[DFT-r2SCAN] diffusion of the pair of substitutional S and a vacancy on Ni sites along the coincidence interface of NiAl(110) with N-terminated wurtzite AlN(000-1), matched at 8:11 surface cells, rotated by 12.4°, AlN strained by 3.7% and -2.7% (remark: this method missed its lab check; an idealized interface): energy change on moving the defect from bulk NiAl to the boundary (negative if energetically favourable) = -3.76 eV